Formula; System; Theory; Remark; Arrhenius activation energy at 400 °C, relative to the adsorbed state [eV]; log k (base 10, k in s⁻¹) for the surface reaction from the adsorbed state at 400 °C; lg(k_rev/s⁻¹), T = 400 °C; log10 of the reactive sticking coefficient at 400 °C
a-SiO₂ (4.1 OH/nm²); "reaction O-H* + MoO2Cl2 → O-MoO2Cl* + HCl at a full inhibitor layer of trimethoxy(phenyl)silane (bound by SiPh(OMe)3 + H* → SiC8H11O2* + CH4O; 2.1 per nm²), 1.45 nm² cell, gas at 10 Pa"; transition-state theory on HSE06-D3(BJ)//r²SCAN+rVV10; "not checked against measurements; one patch of a glass that a learned potential made; the slab has a lower form; with estimated vibrations"; 0.56; 9.0; 10.8; -4.0